Simulation summary

| formula | symmetry | system | theory | remark | highest zone-center phonon frequency [cm⁻¹] |
|---|---|---|---|---|---|
| indium aluminum nitride InAl2N3 | P3m1, No. 156 | at a pressure of 1.5 GPa | PBEsol | without LO-TO splitting | 788 |
| intermetallic Co2NiAl3 | P4/mmm, No. 123 | - | PBEsol | without LO-TO splitting | 391 |
| Sr2P2O7 (distrontium diphosphate) | C2/m, No. 12 | - | MACE-MPA-0 (machine-learned potential) | without LO-TO splitting | 1038 |
| Ge2SeSn4Te5 | P3m1, No. 156 | - | PBEsol | without LO-TO splitting | 154 |
| intermetallic Ta3W5 | I-4m2, No. 119 | - | PBEsol | without LO-TO splitting | 209 |
| Heusler Cu2InSc | Fm-3m, No. 225 | +2% equibiaxial strain in (001) | PBEsol | without LO-TO splitting | 241 |
| Rb2BiSbO4 | C2 | +3% uniaxial strain along [100] | PBEsol | without LO-TO splitting | 583 |
| Ta2W2Nb | I4mm | - | HSE06 | without LO-TO splitting | 226 |
| intermetallic Pt3Rh | Pm-3m, No. 221 | at a pressure of 4 GPa | HSE06 | without LO-TO splitting | 216 |
| AlAsGa3N3 | Pm, No. 6 | - | r²SCAN | without LO-TO splitting | 632 |
| intermetallic MnFeZn4 | P4/mmm, No. 123 | - | HISS | without LO-TO splitting | 221 |
| AgCdSn | I4mm | - | PBEsol | without LO-TO splitting | 118 |
| sodium scandium selenide NaScSe2 | P-3m1, No. 164 | - | PBEsol | without LO-TO splitting | 300 |
| intermetallic ScRh2Ni | P4/mmm, No. 123 | - | PBEsol | without LO-TO splitting | 267 |
| AlAs2Ga3P2 | P3m1, No. 156 | at a pressure of 4 GPa | GFN1-xTB (tight binding) | without LO-TO splitting | 412 |
| intermetallic HfGaAl | Pmma, No. 51 | - | PBEsol | without LO-TO splitting | 426 |
| Al6BGaN8 | F-43m, No. 216 | at a pressure of 3 GPa | r²SCAN | without LO-TO splitting | 808 |
| BiGeTe3 | R-3, No. 148 | lattice fixed to that of SiBiTe3 | HSE06+D3(BJ) | without LO-TO splitting | 301 |
| As3CuGe2 | Cc, No. 9 | - | r²SCAN | without LO-TO splitting | 276 |
| intermetallic Mg2CoSn | P63/mmc, No. 194 | [11-20] axis strained by +2%, remaining dimensions unchanged | r²SCAN | without LO-TO splitting | 283 |
| 2H-VTe2 | P63/mmc | - | LDA | without LO-TO splitting | 296 |
| In2SbGaAlAs5 | Cm | +1.5% uniaxial strain along [001] | r²SCAN | without LO-TO splitting | 348 |
| calcium cadmium zinc telluride Ca2Cd2ZnTe5 | R3m, No. 160 | - | PBEsol | without LO-TO splitting | 230 |
| NPY10 | P2/m, No. 10 | - | r²SCAN | without LO-TO splitting | 389 |